First-principles data

Q: What does LDA give for Hg substituting for Na in NaAgF2 (space group R-3m) (1 in 7) (remark: doubtful)?
A: The total spin moment per cell is 0.000 μB and the largest atomic spin magnetic moment is 0.000 μB.